Formula, System, Functional, Remark, Result
Si–O bond-breaking reaction of SiF3-OGa(OH)2(H2O) (a molecular model of gallium silicate) with HF and H3O⁺ acting together in water, "3 further explicit waters, etchant at 1 mol/L, its parts already together, associative path", ωB97M-V/C-PCM//B3LYP-D4, "this method missed its lab check; includes the metal's uptake of water; the metal may hold too few waters; forms with a further bridge, which can be much lower, were left out", "ΔG(INT3, adduct) vs. separated reactants at 25 °C -68.9 kJ/mol; Gibbs free energy of the fourth transition state (Si-O bond cleavage) relative to the separated reactants at 25 °C -33.3 kJ/mol; Gibbs free energy of the product complex relative to the separated reactants at 25 °C -47.1 kJ/mol"
the aqueous cleavage of the Si-O bond of SiF3-OSi(OH)3 (a cluster model of SiO2) by water, "2 further explicit waters, in pure water, associative path", LC-ωPBE-D3(BJ)/SMD//B3LYP-D4, this method missed its lab check, "ΔG(INT3, adduct) vs. separated reactants at 25 °C 25.3 kJ/mol; Gibbs free energy of the fourth transition state (Si-O bond cleavage) relative to the separated reactants at 25 °C 38.3 kJ/mol; Gibbs free energy of the product complex relative to the separated reactants at 25 °C 20.9 kJ/mol"
Sc–O bond cleavage in ScCl2(H2O)-OSc(OH)2(H2O) (a cluster model of Sc2O3) by HF2⁻ in aqueous solution, "3 further explicit waters, etchant at 1 mol/L, a path on which the metal first binds the new group", LC-ωPBE-D3(BJ)/SMD//B3LYP-D4, "this method missed its lab check; includes the metal's uptake of water; the metal may hold too few waters; forms with a further bridge, which can be much lower, were left out", "third-intermediate free energy relative to infinitely separated reactants (non-water ligand added to the metal, bond still intact, T = 25 °C) -123.5 kJ/mol; Gibbs free energy of the fourth transition state (Sc-O bond cleavage) relative to the separated reactants at 25 °C -105.0 kJ/mol; Gibbs free energy of the product complex relative to the separated reactants at 25 °C -130.0 kJ/mol"
the aqueous cleavage of the Si-O bond of SiF3-OSiH3 (a cluster model of SiO2) by acetic acid, "3 further explicit waters, etchant at 1 mol/L, associative path", ωB97M-V/SMD//B3LYP-D4, this method missed its lab check, "ΔG(INT3, adduct) vs. separated reactants at 25 °C 32.7 kJ/mol; Gibbs free energy of the fourth transition state (Si-O bond cleavage) relative to the separated reactants at 25 °C 50.1 kJ/mol; Gibbs free energy of the product complex relative to the separated reactants at 25 °C 31.0 kJ/mol"
Sc-O bond-breaking step in the wet etch of Sc(OH)2(H2O)-OSi(OH)3 (cluster model of Sc silicate) by aqueous H2O2 (O-O bond retained), "3 further explicit waters, etchant at 1 mol/L, a path on which the metal first binds the new group", PBE0-D3(BJ)/SMD//B3LYP-D4, "this method missed its lab check; includes the metal's uptake of water; the metal may hold too few waters; forms with a further bridge, which can be much lower, were left out", "third-intermediate free energy relative to infinitely separated reactants (non-water ligand added to the metal, bond still intact, T = 25 °C) -16.9 kJ/mol; Gibbs free energy of the fourth transition state (Sc-O bond cleavage) relative to the separated reactants at 25 °C -8.3 kJ/mol; Gibbs free energy of the product complex relative to the separated reactants at 25 °C -28.6 kJ/mol"
splitting of VO(OH)2-OVO(OH)2 (V2O5 model cluster) at the V–O bond by H2O2 (its O–O bond remaining unbroken) under aqueous conditions, "3 further explicit waters, etchant at 1 mol/L, a path on which the metal first binds the new group", LC-ωPBE-D3(BJ)/SMD//B3LYP-D4, "this method missed its lab check; includes the metal's uptake of water; the metal may hold too few waters; forms with a further bridge, which can be much lower, were left out", "third-intermediate free energy relative to infinitely separated reactants (non-water ligand added to the metal, bond still intact, T = 25 °C) -6.5 kJ/mol; Gibbs free energy of the fourth transition state (V-O bond cleavage) relative to the separated reactants at 25 °C 34.0 kJ/mol"
aqueous Si–N bond breaking in Si(NH2)3–N(SiH3)2 (model cluster for silicon nitride) by H2O2 without breaking H2O2's O–O bond, "3 further explicit waters, etchant at 1 mol/L, associative path", ωB97M-V/SMD//B3LYP-D4, this method missed its lab check, "ΔG(INT3, adduct) vs. separated reactants at 25 °C -14.5 kJ/mol; Gibbs free energy of the product complex relative to the separated reactants at 25 °C -19.4 kJ/mol"
Si–O bond cleavage in Si(OH)F2-OSi(OH)3 (a cluster model of SiO2) by H2F3⁻ in aqueous solution, "3 further explicit waters, etchant at 1 mol/L, associative path", LC-ωPBE-D3(BJ)/SMD//B3LYP-D4, this method missed its lab check, "ΔG(INT3, adduct) vs. separated reactants at 25 °C -22.7 kJ/mol; ΔG(TS4) vs. separated reactants (H transfer, 25 °C) -15.0 kJ/mol; Gibbs free energy change from the separated reactants to the fourth intermediate (an adduct) at 25 °C -15.3 kJ/mol; Gibbs free energy of the 5th TS referenced to reactants at infinite separation, Si–O bond cleavage and H transfer, T = 25 °C -1.1 kJ/mol; Gibbs free energy of the product complex relative to the separated reactants at 25 °C -12.7 kJ/mol"
H3PO4-assisted hydrolysis of the Si–N bond of SiF2-NH in the SiF2NH(SiH2NH) ring (a silicon nitride cluster model) in aqueous solution, "3 further explicit waters, etchant at 1 mol/L, associative path", r2SCAN-D4/SMD//B3LYP-D4, this method missed its lab check, "ΔG(INT3, adduct) vs. separated reactants at 25 °C -43.7 kJ/mol; Gibbs free energy change from the separated reactants to the fourth intermediate (an adduct) at 25 °C -40.0 kJ/mol; Gibbs energy change from the separated reactants to the fifth intermediate (adduct) at 25 °C -32.2 kJ/mol; Gibbs free energy of the fifth transition state (Si–O bond cleavage) relative to the separated reactants at 25 °C -23.7 kJ/mol; ΔG(isolated reactants → adduct IM6) at 25 °C -66.3 kJ/mol; free energy of the sixth transition state (Si-N bond breaking) relative to the isolated reactants at 25 °C -64.3 kJ/mol"
the aqueous cleavage of the W-O bond of WO2(OH)-OWO2OH (a cluster model of WO3) by H2O2 (keeping its O-O bond), "3 further explicit waters, etchant at 1 mol/L, a path on which the metal first binds the new group", ωB97M-V/SMD//B3LYP-D4, "this method missed its lab check; includes the metal's uptake of water; the metal may hold too few waters; forms with a further bridge, which can be much lower, were left out", "third-intermediate free energy relative to infinitely separated reactants (non-water ligand added to the metal, bond still intact, T = 25 °C) -54.4 kJ/mol; ΔG(TS4) vs. separated reactants (H transfer, 25 °C) 4.0 kJ/mol; ΔG(INT4) vs. separated reactants, bond intact and a new non-water ligand on the metal, 25 °C -34.9 kJ/mol; Gibbs free energy of the fifth transition state (W–O bond cleavage) relative to the separated reactants at 25 °C -12.0 kJ/mol; Gibbs free energy of the product complex relative to the separated reactants at 25 °C -22.0 kJ/mol"
the aqueous cleavage of the W-O bond of WO2(OH)-OWO2OH (a cluster model of WO3) by HF2⁻, "4 further explicit waters, etchant at 1 mol/L, a path on which the metal first binds the new group", LC-ωPBE-D3(BJ)/SMD//B3LYP-D4, "this method missed its lab check; includes the metal's uptake of water; the metal may hold too few waters; forms with a further bridge, which can be much lower, were left out", "third-intermediate free energy relative to infinitely separated reactants (non-water ligand added to the metal, bond still intact, T = 25 °C) -90.2 kJ/mol; Gibbs free energy of the fourth transition state (W-O bond cleavage) relative to the separated reactants at 25 °C -61.0 kJ/mol; Gibbs free energy of the product complex relative to the separated reactants at 25 °C -77.8 kJ/mol"